First-principles data

SnCdNa2O4 (P-6m2, hexagonal) | MACE-MPA-0 (machine-learned potential) | bulk modulus 64 GPa
Ni6CoFe7 (P4/mmm, tetragonal), uniaxial [001] strain of +2.4% | MACE-MPA-0 (machine-learned potential) | E_strained − E_unstrained 3.853 meV atom⁻¹ | axial stress under uniaxial loading (tensile positive) 4.603 GPa